| compound | space group | system | theory | volume [Å^3/atom] |
|---|---|---|---|---|
| W-Au-Ni compound WAu₃Ni | C2/c | - | PET-OMat-S (machine-learned potential) | 16.0 |
| Li2ThBi2 | P-3m1 | at 2 GPa | HSE06 hybrid DFT | 26.9 |
| Ti6In2N | P-3m1 | at 3 GPa | SOGGA | 15.4 |
| Ag9Al5Cd | R3 | - | r2SCAN+rVV10 | 18.2 |